Task: estimate the anisotropic Eliashberg theory in r2SCAN result for ScTi$_3$N$_4$ (R$\bar{3}$m) (spin-orbit: if heavy).
Answer: anisotropic Migdal–Eliashberg critical temperature T$_c$ (r²SCAN, SOC-corrected where applicable) 6.1 K

Task: estimate the Boltzmann equation in PET-MAD, on a structure that the potential relaxed and DFT didn't result for kesterite Ag$_2$ZnSiS$_4$ (temperature: 300).
Answer: relative coherence contribution to the lattice thermal conductivity at room temperature (BTE, machine-learned potential) 24.39 %, proportion of heat-carrying phonon scattering due to 4-phonon interactions at room temperature (Peierls-Boltzmann equation, machine-learning force field) 32.2 %, Λ$_{50}$ at room temperature (phonon BTE, MLIP) 3.9 nm, lattice thermal conductivity along the a axis at room temperature from the Boltzmann transport equation with a machine learning interatomic potential 0.62 W/(m K), BTE-calculated LTC along the b axis at room temperature using a machine-learning force field (MLFF) 0.62 W/(m K) and c-axis phonon thermal conductivity κ$_{ph}$ at room temperature (Boltzmann transport equation, MLFF) 0.52 W/(m K)